Simulation summary

Q: What does rVV10 give for SeO2 (Pmc21, No. 26)?
A: The lattice constant a is 5.201 Å, the lattice constant b is 4.557 Å and the lattice constant c is 7.421 Å.

Q: What does r2SCAN give for a Co(Fe) center in RbFe2Te3 (C2221, No. 20) (1 in 8)?
A: The lattice constant a is 10.30 Å, the lattice constant b is 12.70 Å, the lattice constant c is 6.054 Å, the mean distance from the doped site to its 7 nearest neighbours is 2.738 Å and the change in volume per atom is -0.203 %.

Task: estimate the r2SCAN result for an Al(Mo) center in Mo2Ga2C (P63/mmc, No. 194) (1 in 16).
Answer: lattice constant a 3.037 Å, lattice constant c 18.01 Å, mean distance from the doped site to its 3 nearest neighbours 2.124 Å and change in volume per atom -0.220 %

Task: estimate the r2SCAN result for InGa3Al2As6 (Pm).
Answer: lattice constant a 7.038 Å, lattice constant b 4.060 Å and lattice constant c 9.950 Å

Task: estimate the r2SCAN result for a Te(S) center (site 5 of 8) in HgZn3S4 (Pm, No. 6) (1 in 16).
Answer: lattice constant a 6.808 Å, lattice constant b 3.915 Å, lattice constant c 12.95 Å, mean distance from the doped site to its 4 nearest neighbours 2.604 Å and change in volume per atom 2.537 %

Q: What does r2SCAN give for a Ni(Ir) center (site 1 of 2) in W2Ir3Co3 (Amm2, No. 38) (1 in 12)?
A: The lattice constant a is 4.273 Å, the lattice constant b is 5.361 Å, the lattice constant c is 9.150 Å, the mean distance from the doped site to its 12 nearest neighbours is 2.629 Å and the change in volume per atom is -0.904 %.

Task: estimate the r2SCAN result for Ba5InSi2 (I4/mcm, No. 140).
Answer: lattice constant a 8.617 Å and lattice constant c 17.45 Å

Task: estimate the r2SCAN result for a Cl(O) center (site 2 of 3) in KInGe2O6 (C2/c, No. 15) (1 in 24).
Answer: lattice constant a 10.54 Å, lattice constant b 9.622 Å, lattice constant c 5.788 Å, mean distance from the doped site to its 2 nearest neighbours 2.520 Å and change in volume per atom 5.220 %

Task: estimate the r2SCAN result for a Fe(Pt) center in RhPtSi (F-43m, No. 216) (1 in 8).
Answer: lattice constant a 5.618 Å, mean distance from the doped site to its 4 nearest neighbours 2.490 Å and change in volume per atom -0.146 %

Task: estimate the r2SCAN result for BaRh2Ga5 (C2/m).
Answer: lattice constant a 11.42 Å, lattice constant b 7.119 Å, lattice constant c 4.206 Å, density 7.226 g/cm³, mean distance to the nearest neighbour 2.567 Å and mean distance from Rh to its 7 nearest neighbours 2.519 Å

Q: What does r2SCAN give for In3GaAs4 (P3m1)?
A: The lattice constant a is 4.232 Å and the lattice constant c is 13.97 Å.

Task: estimate the r2SCAN result for Y7TaIr6Au2 (I4mm) (close pair).
Answer: lattice constant a 6.856 Å, lattice constant c 27.72 Å and shortest distance between the two Ta atoms 3.266 Å

Task: estimate the r2SCAN result for a Zr(Sc) center in ScIrCoGa (F-43m, No. 216) (1 in 8).
Answer: lattice constant a 6.133 Å, mean distance from the doped site to its 8 nearest neighbours 2.662 Å and change in volume per atom 2.123 %

Q: What does r2SCAN give for Ta substituting for Zr in Zr2FeAl3 (R-3m) (1 in 8)?
A: The lattice constant a is 5.247 Å, the lattice constant c is 12.61 Å, the mean distance from the doped site to its 16 nearest neighbours is 3.063 Å and the change in volume per atom is -1.671 %.

Q: What does r2SCAN+D3(BJ) give for a Sb(Se) center (site 2 of 3) in Hg6SSe5 (C2, No. 5) (1 in 15)?
A: The lattice constant a is 7.480 Å, the lattice constant b is 4.314 Å, the lattice constant c is 19.56 Å, the mean distance from the doped site to its 2 nearest neighbours is 2.670 Å and the change in volume per atom is 0.787 %.

Q: What does PBEsol give for HgSbAs (R3m, No. 160)?
A: The lattice constant a is 3.896 Å, the lattice constant c is 17.87 Å, the density is 8.427 g/cm³, the mean distance to the nearest neighbour is 2.834 Å and the shortest distance between two atoms is 2.728 Å.

Q: What does PBEsol give for a N(C) center in TaC (I4/mmm, No. 139) (under -1.6% of biaxial strain in the (001) plane, 1 in 16)?
A: The lattice constant a is 3.092 Å, the lattice constant c is 4.460 Å, the mean distance from the doped site to its 6 nearest neighbours is 2.254 Å and the change in volume per atom is -0.069 %.

Q: What does PBEsol give for a 2D sheet of Ge2SSe?
A: The lattice constant a is 4.030 Å, the lattice constant b is 7.691 Å and the height between the outermost atoms is 2.659 Å.

Task: estimate the r2SCAN result for an In(Zn) center in ZrTiZn4 (F-43m, No. 216) (1 in 16).
Answer: lattice constant a 7.279 Å, mean distance from the doped site to its 6 nearest neighbours 2.664 Å and change in volume per atom 2.447 %

Task: estimate the r2SCAN result for I substituting for Se (site 3 of 3) in Cu2ZnSiSe4 (Pmn21) (1 in 16).
Answer: lattice constant a 7.920 Å, lattice constant b 6.794 Å, lattice constant c 6.465 Å, mean distance from the doped site to its 4 nearest neighbours 2.714 Å and change in volume per atom 2.907 %

Q: What does r2SCAN give for an Al(Mn) center in MnBiAsO5 (P-1, No. 2) (1 in 4)?
A: The lattice constant a is 5.311 Å, the lattice constant b is 6.811 Å, the lattice constant c is 7.004 Å, the mean distance from the doped site to its 6 nearest neighbours is 1.936 Å and the change in volume per atom is -1.868 %.

Q: What does r2SCAN give for HfTa2Nb3N6 (P-6m2, No. 187)?
A: The lattice constant a is 2.986 Å and the lattice constant c is 16.74 Å.

Task: estimate the r2SCAN result for Mo substituting for Hf (12-fold site) in Hf5Te4 (I4/m) (20% Mo).
Answer: lattice constant a 10.49 Å, lattice constant c 3.861 Å, mean distance from the doped site to its 12 nearest neighbours 3.001 Å and change in volume per atom -2.441 %

Task: estimate the r2SCAN result for Y2RuNiGa4 (Amm2, No. 38).
Answer: lattice constant a 6.802 Å, lattice constant b 4.111 Å and lattice constant c 10.16 Å